DFT results

Q: What does transition-state theory on r2SCAN+rVV10 give for HfCl4 adsorbed on a full inhibitor layer of pivalic acid (bound by tBuCOOH + NH2* → C5H9O2* + NH3; 3.4 per nm²) on amorphous Si3N4, surface groups: 4.3 NH2/nm² + 4.3 NH/nm² (10 Pa gas pressure, 1.16 nm² cell) (remark: not checked against measurements; one patch of a glass that a learned potential made; the slab has a lower form; with estimated vibrations)?
A: The log10(θ) at adsorption-desorption equilibrium for the intact molecule, 250 °C, reactions ignored is -9.8.

Task: estimate the transition-state theory on HSE06-D3(BJ)//r2SCAN+rVV10 result for isopropoxodimethylaluminium adsorbed on a full inhibitor layer of (dimethylamino)trimethylsilane (bound by SiMe3(NMe2) + H* → SiC3H9* + C2H7N; 2.8 per nm²), less one molecule per cell, on a-SiO2 with an OH site density of 4.1 sites/nm² (10 Pa gas pressure, 1.45 nm² cell) (remark: not checked against measurements; one patch of a glass that a learned potential made; the slab has a lower form; with estimated vibrations).
Answer: log10(θ) at adsorption-desorption equilibrium for the intact molecule, 250 °C, reactions ignored -5.2

Q: What does transition-state theory on rev-vdW-DF2//r2SCAN+rVV10 give for methoxo(methyl)bis(methylcyclopentadienyl)hafnium adsorbed on a full inhibitor layer of 3-hexyne (bound by hexyne → C6H9* + ½ H2; 2.7 per nm²) on clean (111) facet of Cu (10 Pa gas pressure, 1.48 nm² cell) (remark: not checked against measurements; with estimated vibrations)?
A: The log10(θ) at adsorption-desorption equilibrium for the intact molecule, 250 °C, reactions ignored is -9.8.

Q: What does transition-state theory on optB88-vdW//r2SCAN+rVV10 give for MoCl5 adsorbed on a full inhibitor layer of trichloro(propyl)silane (bound by Si(nPr)Cl3 → SiC3H7Cl2* + Cl*; 1.7 per nm²) on bare (100) face of TiN (10 Pa gas pressure, 1.78 nm² cell) (remark: not checked against measurements; with estimated vibrations)?
A: The log10(θ) at adsorption-desorption equilibrium for the intact molecule, 400 °C, reactions ignored is 0.0.

Q: What does transition-state theory on HSE06-D3(BJ)//r2SCAN+rVV10 give for H2 adsorbed on amorphous Al2O3 with 7.2 OH per nm², carrying the product of O-H* + Mo(NMe2)4 → O-Mo(NMe2)3* + HNMe2 (1.11 nm² cell, gas at 10 Pa) (remark: not checked against measurements; a structure isn't fully relaxed; its electronic state is in doubt; one patch of a glass that a learned potential made; the precursor's own reaction is doubtful; the slab has a lower form)?
A: The log10(θ) at adsorption-desorption equilibrium for the intact molecule, 250 °C, reactions ignored is -8.5.

Q: What does transition-state theory on rev-vdW-DF2//r2SCAN+rVV10 give for (cyclopentadienyl)trimethoxohafnium adsorbed on a full inhibitor layer of bis(dimethylamino)dimethylsilane (bound by SiMe2(NMe2)2 → SiC6H17N2* + ½ H2; 1.9 per nm²) on clean (0001) facet of Ru (10 Pa gas pressure, 1.57 nm² cell) (remark: not checked against measurements; with estimated vibrations)?
A: The log10(θ) at adsorption-desorption equilibrium for the intact molecule, 250 °C, reactions ignored is -9.5.

Task: estimate the transition-state theory on r2SCAN+rVV10 result for methoxo(methyl)bis(methylcyclopentadienyl)hafnium adsorbed on a-HfO2 with an OH site density of 6.7 sites/nm² (10 Pa gas pressure, 1.19 nm² cell) (remark: not checked against measurements; one patch of a glass that a learned potential made).
Answer: log10(θ) at adsorption-desorption equilibrium for the intact molecule, 250 °C, reactions ignored -1.2

Task: estimate the transition-state theory on r2SCAN+rVV10 result for MoCl5 adsorbed on a full inhibitor layer of butanethiol (bound by BuSH → C4H9S* + ½ H2; 5.9 per nm²), less one molecule per cell, on clean (110) facet of Mo (10 Pa gas pressure, 1.54 nm² cell) (remark: not checked against measurements; it binds more strongly between the inhibitors; the adsorbed precursor is ionized, so this holds only at about one per cell; with estimated vibrations).
Answer: log10(θ) at adsorption-desorption equilibrium for the intact molecule, 400 °C, reactions ignored 0.0

Task: estimate the transition-state theory on rev-vdW-DF2//r2SCAN+rVV10 result for trichloro(cyclopentadienyl)hafnium adsorbed on clean (110) facet of W (10 Pa gas pressure, 1.13 nm² cell) (remark: this method missed its lab check on desorption; the adsorbed molecule has a nearly broken bond).
Answer: log10(θ) at adsorption-desorption equilibrium for the intact molecule, 250 °C, reactions ignored 0.0